DFT results

According to DD-PBE0 on HSE06 geometries, the (v_O–Sr_Zr) defect complex in m-ZrO2 (charge -1, spin 1/2, on the O site with 3 Zr at a mean 2.09 Å, about C1 symmetry, nucleus: Zr with 6 O at 2.07 to 2.18 Å, with the most spin) (remark: not checked against measurements) has a quadrupole coupling eQVzz/h of ⁹¹Zr of -55.6 MHz.